{"formula": "Sn4SiGe5", "sg": "Imm2", "case": "-3% biaxial strain in the (010) plane, other dimensions held", "xc": "GFN1-xTB (tight binding)", "strain energy per atom [meV atom⁻¹]": 22.91, "mean biaxial stress (tension positive) [GPa]": -4.815}
{"formula": "potassium silver iridium chloride (K₂AgIrCl₆)", "sg": "P3̄m1, trigonal", "case": "ε_[11̄00] = +1%, uniaxial", "xc": "Hartree-Fock", "cell volume per atom [Å3/atom]": 34}
{"formula": "Ga₃InPSb₃", "sg": "P3m1, trigonal", "case": "ε_[0001] = +2%, uniaxial", "xc": "PBEsol", "calculated energy band gap [eV]": 0.0}
{"formula": "Tl₃ClBr₂", "sg": "P3̄m1, trigonal", "xc": "HSE06", "enthalpy of formation [eV atom⁻¹]": -1.0}
{"formula": "Sc₂HfPt₂ intermetallic", "sg": "P3̄m1, trigonal", "xc": "TM", "enthalpy of formation [eV atom⁻¹]": -0.8}
{"formula": "Cs₃Fr₃H₂F₄", "sg": "C2/m, monoclinic", "xc": "r2SCAN", "frequency of the lowest Γ-point optical mode (negative values denote imaginary frequencies) [cm⁻¹]": 29.47, "mean high-frequency relative permittivity": 2.572, "n_avg (long-wavelength limit, mean over directions)": 1.604}
{"formula": "magnesium oxide", "sg": "F4̄3m, cubic", "xc": "PBEsol", "Poisson's ratio (Voigt–Reuss–Hill average)": 0.331, "longitudinal wave velocity of the polycrystalline aggregate [km s⁻¹]": 8.033, "transverse elastic wave velocity in the polycrystal [km s⁻¹]": 4.037, "Debye temperature derived from elastic moduli [K]": 589.4, "experiment": "MgO (Fm-3m): Poisson's ratio = 0.183 (300 K, isotropic average from single-crystal constants), transverse speed of sound = 6.04 km/s (isotropic average); MgO (periclase, Fm-3m): Debye temperature = 946 K (single crystal); MgO (rock salt, Fm-3m): longitudinal speed of sound = 9.696 km/s (293 K, Hill average of single-crystal constants, resonance)"}
{"formula": "In4PAsSb2", "sg": "I-4", "xc": "PET-MAD-S 1.6 (machine-learned potential)", "remark": "without LO-TO splitting", "highest phonon wavenumber at q = 0 (without LO–TO splitting) [cm⁻¹]": 294}
{"formula": "tantalum silver germanide (TaAgGe₂)", "sg": "P4/nmm, tetragonal", "xc": "PBEsol", "ρ(300 K) [μΩ·cm]": 50}
{"formula": "CGe₂Si₅", "sg": "P3m1, trigonal", "xc": "PBEsol", "remark": "without LO-TO splitting", "highest phonon wavenumber at q = 0 (without LO–TO splitting) [cm⁻¹]": 627}
{"formula": "Mn₂B₂Si", "sg": "Cmmm, orthorhombic", "xc": "HSE06", "remark": "without LO-TO splitting", "highest phonon wavenumber at q = 0 (without LO–TO splitting) [cm⁻¹]": 966}
{"formula": "Ir2NiGa", "sg": "P4/mmm", "xc": "LDA", "cell volume per atom [Å3/atom]": 13}